Calculated properties

Zn<sub>2</sub>(TeO<sub>3</sub>)F<sub>2</sub> [Pnma]; HSE06; calculated minimum direct energy gap 5.41 eV; calculated band gap including spin-orbit coupling 5.37 eV; calculated smallest same-k valence-to-conduction gap with SOC 5.37 eV
CsNaPaS3 [P21/m]; HSE06; calculated minimum direct energy gap 2.19 eV
francium yttrium sulfide FrYS<sub>2</sub> [P6<sub>3</sub>/mmc]; HSE06; calculated minimum direct energy gap 3.50 eV; calculated band gap including spin-orbit coupling 2.94 eV; calculated smallest same-k valence-to-conduction gap with SOC 3.42 eV
gallium monoxide (GaO) [P4<sub>1</sub>2<sub>1</sub>2]; GW (G₀W₀@r2SCAN); calculated minimum direct energy gap 5.74 eV; QP weight at the VBM 0.79; Z<sub>CBM</sub> 0.82; calculated band gap including spin-orbit coupling 5.68 eV; calculated smallest same-k valence-to-conduction gap with SOC 5.73 eV